With HSE06//r2SCAN+rVV10, we obtain for one Al adatom on the H-saturated 4H-SiC(0001) surface, a single H on each topmost Si atom (remark: the same calculation in r2SCAN+rVV10 missed its lab check on barriers) an Ea for hopping along the fast-diffusion direction of 0.009 eV. Calculations on a Ga atom (with a share of the trapped electrons; neighbours O at 1.88, 1.89 and 1.90 Å; nearest metal In at 2.67 Å; 1.61 Å from the defect) at an O vacancy (charge 0; the missing O was bonded to 1 In, 1 Ga and 2 Zn; nearest metals Ga at 1.6 Å, In at 1.6 Å, Zn at 2.7 Å, Zn at 2.9 Å and Ga at 3.1 Å) in amorphous In-Ga-Zn oxide (In:Ga:Zn = 1:1:2) with r2SCAN ΔSCF (remark: not checked against measurements; a learned potential made the glass) yield a Ga 2p core-level shift (CLS) from the mean Ga binding energy in the pristine film of -0.41 eV. With rev-vdW-DF2, we obtain for an ordered monolayer of the alcohol C18H38O (R-OH → RO* + ½ H2, R = octadecyl) on clean Ir(111) single-crystal surface (1-molecule cell, 5.24 molecules/nm²) (remark: this kind of calculation missed its lab check; such tilts were far too large) a tail-group tilt (from surface normal) of 2 deg. With HSE06 on r2SCAN geometries, we obtain for a Ga atom (neighbours O at 1.78, 1.79 and 1.89 Å; nearest metal Zn at 2.73 Å; 1.83 Å from the defect) at an O vacancy with one H 3.8 Å away (charge 0; as H on metal; the missing O was bonded to 1 In and 2 Ga; the metals nearest to the vacant site are In at 1.5 Å, Ga at 1.8 Å, Zn at 2.3 Å, Ga at 2.8 Å and Zn at 3.7 Å) in amorphous 1:2:1 indium-gallium-zinc oxide (remark: a learned potential made the glass; this form is never the stable one in HSE06) a s-orbital spin population in the atom's PAW sphere of 0.026 electrons, a p-projected spin density integrated over the atomic PAW sphere of 0.066 electrons and a d component of the site-projected spin magnetisation (PAW sphere) of 0.017 electrons. With RPBE ΔSCF on r2SCAN+rVV10 geometries, we obtain for a surface Ti atom (bonded to 5 N, and to Si of the adsorbate; level with the adsorbate-free surface's top heavy atom) beside the adsorbed product of the step SiH4 → SiH3* + H* on clean TiN(100) slab (at a coverage of 0.86/nm²) (remark: its lab check passed, but had no case like this; the program warned about the relaxation's electronic state; the product may have lower forms) a Ti 2p3/2 binding energy shift relative to the substrate peak of 0.08 eV. With r2SCAN molecular dynamics, we obtain for one impact of a neutral 50 eV Ar atom on Si(111) fully capped with H on top Si sites, 5.2 nm⁻² of which have been exchanged for F (incident along the surface normal, on a trajectory passing 1.28 Å from the F atom 1.6 Å above the top and 1.25 Å from the Si atom 0.1 Å below the top, substrate at 0 K) (remark: one trajectory, not a mean) a maximum depth d_max of Ar below the topmost host atom (negative above it) of 5.69 Å, a closest-approach distance r_min of the projectile to any fluorine atom of 1.63 Å, a closest-approach distance r_min of the projectile to any hydrogen atom of 2.64 Å, a closest-approach distance r_min of the projectile to any silicon atom of 1.64 Å, a max. recoil energy (target Si atoms) of 8.06 eV and a max. recoil energy (target F atoms) of 8.29 eV. With r2SCAN ΔSCF on r2SCAN+rVV10 geometries, we obtain for an F atom (bonded to Ge of the surface; F-surface Ge 1.80 Å) of reacted ClF3 (split into ClF (with no bond to the surface) and 2 × F (on Ge)) on (OH + H)/Ge(100)-(2×1) (one pair per dimer, all OH on one side of the row) (at a coverage of 0.78/nm²) (remark: not checked against measurements; other products may be lower) a F 1s BE shift from the 3-atom average of F bonded to Cl in gas-phase ClF3 of -3.81 eV, an initial-state part of the F 1s BE shift, referenced to F bonded to Cl in gaseous ClF3, mean over 3 such atoms of -1.55 eV and a CLS_FS of F 1s with respect to F bonded to Cl in gaseous ClF3, a mean over 3 such atoms of -2.26 eV. Calculations on the band of the rock of NH2 bonded to two Hf (3 modes per cell) at the reacting site before the step N-H* + HfCl4 → N-HfCl3* + HCl on aminated monoclinic HfO2(001), with 3.8 bridging NH2 and 3.8 bridging OH per nm² (1.1 nm² cell) with r2SCAN+rVV10 yield a weight of the assigned motion in the band of 80 %. Calculations on an interstitial manganese atom (Mn_i) in Al2SbAs (P-4m2) (chemically ordered alloy) with HSE06 hybrid DFT (remark: a lower state may be missing; a further charge may be stable; this method missed its lab check) yield a highest stable charge state of 2 e and a lowest stable net charge of 0.00 e. With GGA-PBEsol, we obtain for a supported Cu_6 cluster on bare InP(110) (lowest-lying isomer found, unreacted with the support) (remark: the same calculation in r2SCAN+rVV10 missed its lab check; an atom lies within the surface; may include a change of the surface itself; includes the cost of raising sunken adatoms to the surface; the intact adatom is only metastable; rests on an intact structure that is metastable against reacting with the surface; the flat form isn't level) a per-atom dissociation energy of the supported cluster into isolated adatoms of 0.55 eV. With r2SCAN+rVV10, we obtain for the band of the scissor of NH2 bonded to Hf (one mode per cell) at the reacting site before the step N-Hf(NH2)(NEtMe)2* + NH3 → N-Hf(NH2)2(NEtMe)* + HNEtMe (earlier: Hf(NEtMe)4 binds at N-H and loses NEtMe as HNEtMe, then NH3 replaces the grafted group's NEtMe with NH2, releasing HNEtMe) on NH2/NH-terminated β-Si3N4(0001) (6.0 NH2 nm⁻², 6.0 NH nm⁻²) (in-plane cell area of 1.5 nm²) (remark: not checked against measurements) an infrared intensity per cell for polarization perpendicular to the surface of 3.6 km/mol. Calculations on the gas-phase reaction Ru(dmpd)2 + Si(OH)(NH2)3 → Ru(OSi(NH2)3)(dmpd) + Hdmpd (second reactant: a molecular model of a silanol on nitride; surface modeled: silicon nitride; Hdmpd: 2,4-dimethyl-1,3-pentadiene, dmpd: 2,4-dimethylpentadienyl) with PBE0-D3(BJ)//ωB97X-D3(BJ) (remark: not checked against measurements; the saddle lies below the separated products) yield an enthalpic barrier at 298 K from infinitely separated reactants along the singlet reaction path of 52.3 kJ/mol.